When MnFeCoPd in Amm2 is calculated with GGA-PBE, the unit-cell edge length a is 4.180 angstrom, the unit-cell parameter b is 5.991 angstrom, the c lattice constant is 8.475 angstrom, the theoretical density is 8.643 g/cc, the average nearest-neighbor distance is 2.519 angstrom and the min. Mn–1NN distance is 2.529 angstrom.

When Mo₃VS₈ in #44 is calculated with GFN1-xTB (tight binding), the calculated band gap is 0.0 eV.